First-principles data

Ca2SnSe3 (space group C2/m); r2SCAN; r2SCAN-calculated ε<sub>inf</sub> 7.30
La<sub>2</sub>Pt<sub>6</sub>Si (space group R-3m, no. 166); LDA; elastic shear modulus 61 GPa; Young's modulus (Y) 165 GPa
NiPdAlGe<sub>2</sub> (space group P3m1, no. 156); r2SCAN; volume 15.4 Å³ per atom
Ca<sub>3</sub>CdO<sub>4</sub> (space group P2/c, no. 13), Na at the Ca position; the study of a defect (r2SCAN, against HSE06's band edges); mid-gap defect formation energy in the most favourable chemical-potential limit -0.52 eV
NaTlCu<sub>12</sub>Al<sub>16</sub>Th<sub>2</sub>O<sub>48</sub> (space group F23, no. 196), neutral O vacancy; r2SCAN; change in net magnetic moment per vacancy 0.00 μ_B
Y3Zr2Pt3 (space group P63/mcm); r2SCAN; calculated E<sub>gap</sub> 0.00 eV
SbB<sub>7</sub>O<sub>12</sub> (space group P-1, no. 2); r2SCAN; bulk modulus K 25 GPa
AlHf<sub>6</sub>TiN<sub>10</sub> (space group Cm, no. 8); r2SCAN; volume 11.8 Å³ per atom
LiAgCdSiS4 (space group I-4); r2SCAN+rVV10; volume 21.4 Å³ per atom
In<sub>5</sub>Al<sub>3</sub>Te<sub>12</sub> (space group P1, no. 1); r2SCAN+rVV10; formation energy -0.45 eV atom⁻¹
FeSi<sub>22</sub>O<sub>44</sub>(AsO<sub>4</sub>) (space group P1, no. 1); r2SCAN; volume 12.8 Å³ per atom
TaW<sub>2</sub>Mo<sub>2</sub> (space group P4/nmm, no. 129); r2SCAN; formation energy -0.12 eV atom⁻¹